First-principles data

| Formula | Case | Functional | Remark | Initial-state O 1s binding-energy shift (relative to its element's mean in the defect-free film) [eV] | Initial-state O 1s binding-energy shift (relative to the same atom without the defect) [eV] |
|---|---|---|---|---|---|
| low-density a-InGaZnO$_4$ (ρ = 5.53 g/cm³) | O atom (bonded to 2 In and 2 Zn; 3.40 Å from the defect) at an O vacancy holding two H (charge +2; as one H on metal and a hydroxyl; the missing O was bonded to 3 In and 1 Ga; nearest metals Ga at 1.9 Å, In at 2.3 Å, In at 2.4 Å, In at 2.6 Å and In at 3.5 Å) | r²SCAN | not checked against measurements; a learned potential made the glass; includes a lasting rearrangement of the glass; without the cell's charged background, about 0.2 eV higher per unit of positive charge; with the core hole its sign may differ | -0.17 | 0.17 |